{"compound": "Au-Cu compound AuCu", "space_group": "I4_1/amd", "system": "(110) slab, 12.0 Å film", "method": "r2SCAN+D3(BJ)-ATM", "surface energy [J/m²]": 1.55}
{"compound": "Ni-In compound NiIn2", "space_group": "Fddd", "system": "(010) slab, 11.7 Å film", "method": "PET-OMat-S (machine-learned potential)", "surface energy [J/m²]": 0.67}
{"compound": "Zr5TaZn4", "space_group": "P4/mmm", "system": "(110) surface, 4.7 Å film", "method": "PBEsol", "surface energy [J/m²]": 1.86}
{"compound": "IMgSbSe2", "space_group": "C2/m", "system": "(010) slab, 4.0 Å film", "method": "HSE06", "surface energy [J/m²]": 0.18}
{"compound": "titanium niobium germanide TiNbGe", "space_group": "P4/nmm", "system": "(101) slab, 9.7 Å film", "method": "vdW-DF3-opt2", "remark": "doubtful: it includes the strain energy of another functional's geometry", "surface energy [J/m²]": 2.63}
{"compound": "CoNiB", "space_group": "Fdd2", "system": "(010) surface, 9.2 Å film", "method": "PET-OMat-S (machine-learned potential)", "surface energy [J/m²]": 2.30}
{"compound": "rhenium gallium silicide ReGaSi", "space_group": "P4/nmm", "system": "(110) slab, 6.7 Å film", "method": "HSEsol", "remark": "doubtful: it includes the strain energy of another functional's geometry", "surface energy [J/m²]": 2.51}
{"compound": "Sc-Pd-In compound ScPd2In2", "space_group": "P-3m1", "system": "(0001) slab, 10.9 Å film", "method": "r2SCAN", "surface energy [J/m²]": 1.04}
{"compound": "Ti-Ta-W compound TiTaW", "space_group": "P3m1", "system": "(11-20) slab, 11.3 Å film", "method": "HSE06", "remark": "doubtful: it includes the strain energy of another functional's geometry", "surface energy [J/m²]": 2.71}
{"compound": "calcium hafnium oxide Ca2Hf3O8", "space_group": "C2/m", "system": "(100) slab, 15.7 Å film", "method": "PBEsol", "surface energy [J/m²]": 0.75}
{"compound": "Cu2HgSiS4", "space_group": "I-42m", "system": "(100) surface, 5.4 Å film", "method": "PBEsol", "surface energy [J/m²]": 0.65}
{"compound": "HgBiAs", "space_group": "P3m1", "system": "(11-20) surface, 6.1 Å film", "method": "LDA", "remark": "doubtful: it includes the strain energy of another functional's geometry", "surface energy [J/m²]": 0.44}